Simulation summary

| Crystal | System | Method | Remark | min. Al-Ru bond distance [Å] | Longest Al-Ru bond distance [Å] | d_min(Al–Al) [Å] | Largest bonded Al–Al distance [Å] | Al(surface)-Ru(adsorbate) bond distance [Å] |
|---|---|---|---|---|---|---|---|---|
| bare RuAl(110) | surface Al atom (bonded to 6 Ru and 4 Al, and to Ru of the adsorbate; level with the adsorbate-free surface's top heavy atom; one of 2 alike) beside reacted RuCp2 (split into C10H9Ru (on Al and Ru) and H (on Ru)), coverage 1.00 per nm² | r2SCAN+rVV10 | other products may be lower | 2.54 | 2.64 | 2.91 | 2.99 | 2.62 |